RPBE ΔSCF on r2SCAN+rVV10 geometries predicts that a surface Al atom (bonded to 6 Ru and 4 Al, and to Ru of the adsorbate; level with the adsorbate-free surface's top heavy atom; one of 2 alike) beside reacted RuCp2 (split into C10H9Ru (on Al and Ru) and H (on Ru)) on clean RuAl(110) surface (1.00 nm⁻² coverage) (remark: its lab check passed, but had no case like this; other products may be lower) has an Al 2p3/2 chemical shift referenced to the substrate's own Al 2p3/2 line of 0.39 eV.

PBEsol ΔSCF on r2SCAN+rVV10 geometries gives a surface Al atom (bonded to 4 O and F, and to F of the adsorbate; 1.8 Å below the adsorbate-free surface's top heavy atom) beside intact adsorbed NF3 on amorphous Al₂O₃ with 7.2 F atoms/nm² (0.90 nm⁻² coverage) (remark: its lab check passed, but had no case like this; one small patch, and a learned potential made the glass; the surface is metastable, as it has a lower form; partly dissociated, with a bond stretched by over 18%; at best metastable, as a reacted form is lower) an Al 2p3/2 chemical shift referenced to the substrate's own Al 2p3/2 line of 0.81 eV.

r2SCAN ΔSCF on r2SCAN+rVV10 geometries predicts that a surface Al atom (bonded to 3 N, and to Cl of the adsorbate; level with the adsorbate-free surface's top heavy atom) beside intact adsorbed AlMe2Cl on clean AlN(101̄0) surface (1.08 nm⁻² coverage) (remark: its lab check passed, but had no case like this; at best metastable, as a reacted form is lower) has an Al 2p3/2 chemical shift referenced to the substrate's own Al 2p3/2 line of 0.63 eV, an initial-state contribution to the Al 2p3/2 core-level shift relative to the substrate peak of 0.49 eV and a relaxation contribution to the Al 2p3/2 chemical shift with respect to the substrate peak of 0.14 eV.